gaseous Zn(OH)(Me-amd), name: (N,N'-dimethylacetamidinato)(hydroxo)zinc; G0W0@ωB97X-D3(BJ)//ωB97X-D3(BJ) (remark: not checked against measurements); binding energy of occupied level 2, counted from the highest, with levels of like energy grouped: 10.2 eV; binding energy of occupied level 3, counted from the highest, with levels of like energy grouped: 10.2 eV; binding energy of occupied level 4, counted from the highest, with levels of like energy grouped: 10.5 eV; binding energy of occupied level 5, counted from the highest, with levels of like energy grouped: 11.5 eV; binding energy of occupied level 6, counted from the highest, with levels of like energy grouped: 11.8 eV; binding energy of occupied level 7, counted from the highest, with levels of like energy grouped: 13.7 eV
gaseous GaMe2(OMe), name: methoxodimethylgallium; G0W0@ωB97X-D3(BJ)//ωB97X-D3(BJ) (remark: not checked against measurements); binding energy of occupied level 2, counted from the highest, with levels of like energy grouped: 10.1 eV; binding energy of occupied level 3, counted from the highest, with levels of like energy grouped: 10.6 eV; binding energy of occupied level 4, counted from the highest, with levels of like energy grouped: 12.7 eV; binding energy of occupied level 5, counted from the highest, with levels of like energy grouped: 14.1 eV; binding energy of occupied level 6, counted from the highest, with levels of like energy grouped: 14.7 eV; binding energy of occupied level 7, counted from the highest, with levels of like energy grouped: 15.0 eV
gaseous Al(OiPr)3, name: triisopropoxoaluminium; G0W0@ωB97X-D3(BJ)//ωB97X-D3(BJ) (remark: not checked against measurements); binding energy of occupied level 2, counted from the highest, with levels of like energy grouped: 10.7 eV; binding energy of occupied level 3, counted from the highest, with levels of like energy grouped: 10.8 eV; binding energy of occupied level 4, counted from the highest, with levels of like energy grouped: 12.8 eV; binding energy of occupied level 5, counted from the highest, with levels of like energy grouped: 13.0 eV; binding energy of occupied level 6, counted from the highest, with levels of like energy grouped: 13.6 eV; binding energy of occupied level 7, counted from the highest, with levels of like energy grouped: 13.8 eV
gaseous MgEt(OH), name: ethyl(hydroxo)magnesium; G0W0@ωB97X-D3(BJ)//ωB97X-D3(BJ) (remark: not checked against measurements); binding energy of occupied level 2, counted from the highest, with levels of like energy grouped: 10.8 eV; binding energy of occupied level 3, counted from the highest, with levels of like energy grouped: 12.2 eV; binding energy of occupied level 4, counted from the highest, with levels of like energy grouped: 12.5 eV; binding energy of occupied level 5, counted from the highest, with levels of like energy grouped: 14.3 eV; binding energy of occupied level 6, counted from the highest, with levels of like energy grouped: 14.8 eV; binding energy of occupied level 7, counted from the highest, with levels of like energy grouped: 16.0 eV